{"formula": "balanced reaction MoO2I2(g) + 2 SiH4(g) ⟶ Mo(s) + 2 HI(g) + 3 H2(g) + 2 SiO(g)", "xc": "rev-vdW-DF2", "remark": "this method missed its lab check, putting depositions too far uphill", "reaction energy without zero-point or thermal corrections [eV]": 3.19, "reaction free energy ΔG(T = 200 °C, pi = 1 bar for each gas) [eV]": 0.54, "reaction free energy ΔG(T = 300 °C, pi = 1 bar for each gas) [eV]": 0.04, "reaction free energy ΔG(T = 400 °C, pi = 1 bar for each gas) [eV]": -0.46}
{"formula": "reaction 1/2 [Cu(Me-amd)]2(g) + [AlCl3]2(g) + 5/2 H2(g) → CuAl2(s) + CH3CHNCH3(g) + HCN(g) + 6 HCl(g)", "case": "Me-amd: N,N'-dimethylacetamidinate", "xc": "r2SCAN+rVV10//rev-vdW-DF2", "remark": "this method missed its lab check, putting depositions too far uphill", "reaction energy without zero-point or thermal corrections [eV]": 8.68, "reaction free energy ΔG(T = 200 °C, pi = 1 bar for each gas) [eV]": 5.45, "reaction free energy ΔG(T = 300 °C, pi = 1 bar for each gas) [eV]": 4.83, "reaction free energy ΔG(T = 400 °C, pi = 1 bar for each gas) [eV]": 4.22}
{"formula": "reaction Rh(acac)3(g) + 9 H2O(g) → Rh(s) + 15 CO(g) + 39/2 H2(g)", "case": "acac: acetylacetonate", "xc": "optB88-vdW//rev-vdW-DF2", "remark": "this method missed its lab check, putting depositions too far uphill", "reaction energy without zero-point or thermal corrections [eV]": 23.34, "reaction free energy ΔG(T = 200 °C, pi = 1 bar for each gas) [eV]": 2.69, "reaction free energy ΔG(T = 300 °C, pi = 1 bar for each gas) [eV]": -0.65, "reaction free energy ΔG(T = 400 °C, pi = 1 bar for each gas) [eV]": -4.02}
{"formula": "the reaction IrF6(g) + 3 CH3CH(CH3)OH(g) → Ir(s) + 3 CH3C(CH2)OH(g) + 6 HF(g)", "xc": "rev-vdW-DF2", "remark": "this method missed its lab check, putting depositions too far uphill", "reaction energy without zero-point or thermal corrections [eV]": -2.35, "reaction free energy ΔG(T = 200 °C, pi = 1 bar for each gas) [eV]": -6.15, "reaction free energy ΔG(T = 300 °C, pi = 1 bar for each gas) [eV]": -6.88, "reaction free energy ΔG(T = 400 °C, pi = 1 bar for each gas) [eV]": -7.61}
{"formula": "reaction Ir(CH2CHCH2)(CO)3(g) + 2 Al(CH3)2Cl(g) → IrAl(s) + Al(CH3)Cl2(g) + CH3CHCH2(g) + 3/2 C2H2(g) + 3 CO(g) + 5/2 H2(g)", "xc": "RPBE//rev-vdW-DF2", "remark": "this method missed its lab check, putting depositions too far uphill", "reaction energy without zero-point or thermal corrections [eV]": 4.31, "reaction free energy ΔG(T = 200 °C, pi = 1 bar for each gas) [eV]": 0.10, "reaction free energy ΔG(T = 300 °C, pi = 1 bar for each gas) [eV]": -0.64, "reaction free energy ΔG(T = 400 °C, pi = 1 bar for each gas) [eV]": -1.38}
{"formula": "reaction RuH2(PF3)4(g) + 18 Al(CH3CH(CH2)CH3)3(g) → RuAl6(s) + 12 Al(CH3CH(CH2)CH3)2F(g) + 8 CH3CH(CH3)CH3(g) + 22 CH3C(CH2)CH3(g) + 2 H2(g) + 4 PH3(g)", "xc": "r2SCAN+rVV10//rev-vdW-DF2", "remark": "this method missed its lab check, putting depositions too far uphill", "reaction energy without zero-point or thermal corrections [eV]": 0.30, "reaction free energy ΔG(T = 200 °C, pi = 1 bar for each gas) [eV]": -24.53, "reaction free energy ΔG(T = 300 °C, pi = 1 bar for each gas) [eV]": -29.21, "reaction free energy ΔG(T = 400 °C, pi = 1 bar for each gas) [eV]": -33.83}
{"formula": "the reaction Ta(CH3O)5(g) + 2 SiH3CH3(g) → TaSi2(s) + 5 CO(g) + 19/2 H2(g) + 2 CH4(g)", "xc": "r2SCAN+rVV10//rev-vdW-DF2", "remark": "this method missed its lab check, putting depositions too far uphill", "reaction energy without zero-point or thermal corrections [eV]": 10.62, "reaction free energy ΔG(T = 200 °C, pi = 1 bar for each gas) [eV]": 0.77, "reaction free energy ΔG(T = 300 °C, pi = 1 bar for each gas) [eV]": -0.90, "reaction free energy ΔG(T = 400 °C, pi = 1 bar for each gas) [eV]": -2.58}
{"formula": "reaction 15 AlH3(N(CH3)3)(g) + 2 IrF6(g) → Ir2Al9(s) + 6 AlHF2(g) + 15 N(CH3)3(g) + 39/2 H2(g)", "xc": "optB88-vdW//rev-vdW-DF2", "remark": "this method missed its lab check, putting depositions too far uphill", "reaction energy without zero-point or thermal corrections [eV]": -28.86, "reaction free energy ΔG(T = 200 °C, pi = 1 bar for each gas) [eV]": -44.24, "reaction free energy ΔG(T = 300 °C, pi = 1 bar for each gas) [eV]": -47.20, "reaction free energy ΔG(T = 400 °C, pi = 1 bar for each gas) [eV]": -50.18}